{"formula": "Hf4C3O", "sg": "R-3m, no. 166", "xc": "HSE06", "V/N [Å³ per atom]": 12.4}